Computed values

Compound	Symmetry	System	Theory	εs
GaAgCs2F6	Fm-3m, cubic	-	DFT-r2SCAN	7.5
NaHS	I4/m, tetragonal	(001) biaxial strain, ε∥ = +2.4%, ε⊥ = 0	DFT-PBEsol	11.0